Calculated properties

formula, space group, case, method, result
TaTi2VSi4, Pmmm, -3.6% biaxial strain in the (001) plane, DFT-PBE, "density of states within about 0.2 eV of the Fermi level 0.564 states/eV per atom; energy relative to the unstrained cell 20.29 meV/atom; mean in-plane stress, positive in tension -6.211 GPa"
Cu3PS2Se2, C2, +4.5% shear strain between [100] and [010], HSE06+D4, calculated smallest direct gap 1.478 eV